[r2SCAN+rVV10] In4SnTeI4 (space group I4, tetragonal): atomic volume = 39.1 A^3/atom